Computed values

Within RPA@r2SCAN, CsMgF3 [Pm-3m] (started as I4/mcm) is found to have an energy difference ΔE with respect to the Pm-3m phase of -0.02 meV per atom.